{"compound": "bare Al(111)", "system": "ordered monolayer of C6H6O (R-OH → RO* + ½ H2, R = phenyl), 4.15 molecules per nm², 2 per cell", "method": "rev-vdW-DF2", "remark": "not checked against measurements", "work function Φ of the uncoated substrate [eV]": 4.23}
{"compound": "zinc-blende gallium arsenide", "space_group": "F-43m", "system": "(O_As + Ga_As) complex, charge 0, spin 1/2, about C1 symmetry, nucleus: O with 3 Ga at 1.98 to 2.03 Å, part of the defect, 3.97 Å from the atom with the most spin", "method": "PBEsol on HSE06 geometries", "isotropic hyperfine parameter a for ¹⁷O [MHz]": 2.02, "¹⁷O dipolar hyperfine coupling T (A∥ = a_iso + 2T) [MHz]": 0.20, "¹⁷O quadrupole coupling constant [MHz]": 6.03, "Voronoi spin population of the atom [electrons]": 0.000}
{"compound": "In-Ga-Zn oxide (amorphous, 2:1:3 metal atomic ratio)", "system": "Zn atom (bonded to 4 O at 1.91 to 2.04 Å), sample 5, generated by quenching, no defect introduced", "method": "HSE06 on r2SCAN geometries", "remark": "such values missed their lab check; a learned potential made the glass", "⁶⁷Zn quadrupolar coupling constant C_Q [MHz]": -20.7}
{"compound": "monoclinic HfO2", "space_group": "P21/c", "system": "Nb on Hf's site next to S on O's site, charge 0, spin 1/2, on the O site with 3 Hf at a mean 2.08 Å, about C1 symmetry, nucleus: Nb with 6 O at 2.09 to 2.23 Å and 1 S at 2.31 Å, part of the defect and with the most spin", "method": "DFT-HSE06", "Voronoi spin population of the atom [electrons]": 0.750, "s contribution to the site's PAW-sphere spin magnetisation [electrons]": 0.006, "p-projected spin magnetization within the atom's PAW sphere [electrons]": 0.007, "d-orbital spin population in the atom's PAW sphere [electrons]": 0.722}